[optB88-vdW//rev-vdW-DF2] CH3CHOH adsorbed on Ru(0001) precovered with 2.5 acac per nm², 1.59 nm² cell, acac: acetylacetonate (remark: the same calculation in rev-vdW-DF2 missed its lab check on clean surfaces): formation energy relative to CH4(g), H2O(g) and H2(g) = 1.24 eV